First-principles data

We ran r2SCAN meta-GGA on NaGaIn2I6 [R-3] and found that its calculated band gap is 0.84 eV.
When LiSrCuCl<sub>6</sub> [P312, No. 149] is calculated with PBEsol+DMFT, the calculated band gap is 0.00 eV.
We ran WC on VN [I4<sub>1</sub>md, No. 109] and found that its calculated band gap is 0.00 eV. As measured, VN (NaCl type, Fm-3m) has a band gap of 0 eV (a metal, no gap).
When TiS<sub>3</sub> [Cmcm, No. 63] (+0.75% biaxial strain in the (010) plane) is calculated with r2SCAN+D3(BJ), the calculated band gap is 0.44 eV. In the lab, unstrained TiS3 (P21/m) shows a band gap of 1.3 eV.
We ran HISS+SOC on MgHf<sub>3</sub>C [Pm-3m, No. 221] and found that its calculated band gap is 0.00 eV.
We ran HSE06 hybrid DFT on wurtzite-stannite MgCu<sub>2</sub>SiS<sub>4</sub> and found that its calculated band gap is 3.10 eV. In experiments on MgCu2SiS4 (Pmn21), the band gap is 3.2 eV (orthorhombic).
When Na<sub>2</sub>SnGeCl<sub>6</sub> [R3, No. 146] is calculated with HISS, the calculated band gap is 5.09 eV.
When beta-MoB2 [R-3m] (at 2.5 GPa) is calculated with HSE12s, the calculated band gap is 0.00 eV. Experiment gives MoB2 (hexagonal, P6/mmm) at ambient pressure a band gap of 0 eV (metallic, no gap).
We ran r2SCAN-L on PbIn<sub>4</sub>P<sub>4</sub>Se [R3m, No. 160] and found that its calculated band gap is 0.47 eV.
When PtZnAgSb [F-43m, No. 216] is calculated with r2SCAN meta-GGA, the calculated band gap is 0.00 eV.
We ran PBEsol+DMFT on TiSnTe<sub>2</sub>Se<sub>2</sub> [C2, No. 5] and found that its calculated band gap is 0.26 eV.
We ran DFT-LDA on HfSi<sub>2</sub>GeO<sub>8</sub> [Immm, No. 71] and found that its calculated band gap is 2.45 eV.